* platinum at the (11-21)[1-100] symmetric tilt grain boundary in hcp ruthenium, one impurity atom per 0.84 nm²: PBEsol (remark: the same calculation in r2SCAN missed its lab check) segregation energy from a substitutional site in bulk Ru (negative if bound) (most stable site) -0.13 eV
* P-segregated Ru(0001)/TiN(001) coincidence interface, substituting on the most open Ru site, one solute atom per 1.01 nm², matched at 16:11 surface cells, rotated by 4.3°, TiN strained by 3.1% and -0.2%: r2SCAN (remark: not checked against measurements; an idealized interface, with no sites tried inside the TiN) segregation energy from a substitutional site in bulk Ru (negative if bound) -0.48 eV